Computed values

zinc-blende ZnS, Va_S, total magnetic moment 0 μB for q = 0 and 1 μB for q = -1 by HSE06 + one-dimensional multiphonon theory (remark: other routes probably dominate; such values missed their lab check badly, and real capture can be far faster) → direct MPE electron capture cross section at 300 K (initial charge 0) 4.5e-19 cm², direct MPE electron capture cross section at 150 K (initial charge 0) 4.8e-20 cm², direct MPE electron capture cross section at 450 K (initial charge 0) 8.7e-19 cm², direct multiphonon electron capture coefficient at 300 K for the defect in charge state 0 1.2e-11 cm³/s, local Arrhenius activation energy of the electron-capture cross-section σn at about 300 K, trap charge 0 before capture 0.06 eV
theta-Al2O3, Va_O, on O bonded to 3 Al at 1.83 Å on average, magnetization 1 μB per cell at charge +1 and 0 μB per cell at charge 0, not the lowest-energy form at charge 0 by HSE06 + one-dimensional multiphonon theory (remark: one charge is never the lowest (negative U); other routes probably dominate; such values missed their lab check badly, and real capture can be far faster) → direct MPE electron capture cross section at 300 K (initial charge +1) 4e-17 cm², direct MPE electron capture cross section at 150 K (initial charge +1) 2.5e-17 cm², direct MPE electron capture cross section at 450 K (initial charge +1) 1.1e-16 cm², direct multiphonon electron capture coefficient at 300 K for the defect in charge state +1 7.5e-10 cm³/s, local Arrhenius activation energy of the electron-capture cross-section σn at about 300 K, trap charge +1 before capture 0.05 eV
monoclinic HfO2 [P21/c], La on Hf's site next to interstitial Cu, net spin 1 μB at charge +1 and 0 μB at charge 0 by DD-r2SCAN + one-dimensional multiphonon theory with HSE06 coupling (remark: one vibration describes it poorly; the host also self-traps holes; from an extrapolated curve; depends on where the coupling is taken; such values missed their lab check badly, and real capture can be far faster) → direct NMP hole capture cross section, 300 K, charge state 0 3.6e-21 cm²
β-Si3N4 [P63/m], Al on Si's site next to C on Si's site, net spin 0 μB at charge -1 and 1 μB at charge -2 by HSE06 + one-dimensional multiphonon theory (remark: the pair isn't bound at some charges; such values missed their lab check badly, and real capture can be far faster) → direct MPE electron capture cross section at 300 K (initial charge -1) 2.9e-20 cm², direct MPE electron capture cross section at 150 K (initial charge -1) 3.1e-22 cm², direct MPE electron capture cross section at 450 K (initial charge -1) 3.5e-19 cm², direct multiphonon electron capture coefficient at 300 K for the defect in charge state -1 4.1e-13 cm³/s, local Arrhenius activation energy of the electron-capture cross-section σn at about 300 K, trap charge -1 before capture 0.17 eV
ZnSe, Se_Zn, total magnetic moment 0 μB for q = 0 and 1 μB for q = -1 by DD-r2SCAN + one-dimensional multiphonon theory with HSE06 coupling (remark: a lower electronic state was found; one vibration describes it poorly; such values missed their lab check badly, and real capture can be far faster) → direct MPE electron capture cross section at 300 K (initial charge 0) 4.5e-15 cm²
zinc-blende SiC, Ag_Si, total magnetic moment 2 μB for q = +1 and 3 μB for q = 0 by HISS + one-dimensional multiphonon theory with HSE06 coupling (remark: such values missed their lab check badly, and real capture can be far faster) → direct NMP hole capture cross section, 300 K, charge state 0 7e-16 cm²
GaP, Os_Ga, total magnetic moment 2 μB for q = -1 and 3 μB for q = -2 by DD-r2SCAN + one-dimensional multiphonon theory with HSE06 coupling (remark: the spin is unsure; such values missed their lab check badly, and real capture can be far faster) → direct MPE electron capture cross section at 300 K (initial charge -1) 9.5e-18 cm²
rutile (TiO2), Os_Ti, total magnetic moment 2 μB for q = +2 and 3 μB for q = +1 by DD-r2SCAN + one-dimensional multiphonon theory with HSE06 coupling (remark: depends on the cell's size; the host also self-traps holes; from an extrapolated curve; depends on where the coupling is taken; such values missed their lab check badly, and real capture can be far faster) → direct NMP hole capture cross section, 300 K, charge state +1 5.4e-18 cm²
bixbyite In2O3 [Ia-3], F_i, total magnetic moment 2 μB for q = +1 and 1 μB for q = 0 by DD-r2SCAN + one-dimensional multiphonon theory with HSE06 coupling (remark: the same atoms are lower as another defect; the host also self-traps holes; from an extrapolated curve; near or past the s-wave limit, so it only shows fast capture; such values missed their lab check badly, and real capture can be far faster) → direct NMP hole capture cross section, 300 K, charge state 0 8.6e-15 cm²
AlN, C_Al, total magnetic moment 0 μB for q = +1 and 1 μB for q = 0 by HISS + one-dimensional multiphonon theory with HSE06 coupling (remark: one vibration describes it poorly; the carrier changes its orbital on the way; from an extrapolated curve; near or past the s-wave limit, so it only shows fast capture; such values missed their lab check badly, and real capture can be far faster) → direct MPE electron capture cross section at 300 K (initial charge +1) 3.1e-13 cm²
monoclinic ZrO2 [P2_1/c], N_O, on O bonded to 3 Zr at 2.09 Å on average, magnetization 1 μB per cell at charge +2 and 0 μB per cell at charge +1, not the lowest-energy form at charge +2 by HISS + one-dimensional multiphonon theory with HSE06 coupling (remark: one charge is never the lowest (negative U); other routes probably dominate; such values missed their lab check badly, and real capture can be far faster) → direct MPE electron capture cross section at 300 K (initial charge +2) 2.1e-24 cm²
InGaZnO4 [P2/m], Al_Zn–Va_In pair, cation-ordered structure, In site coordinated by 6 O, average distance 2.19 Å, total magnetic moment 1 μB for q = -1 and 0 μB for q = -2 by HISS + one-dimensional multiphonon theory with HSE06 coupling (remark: from an extrapolated curve; near or past the s-wave limit, so it only shows fast capture; such values missed their lab check badly, and real capture can be far faster) → direct NMP hole capture cross section, 300 K, charge state -2 2.6e-14 cm²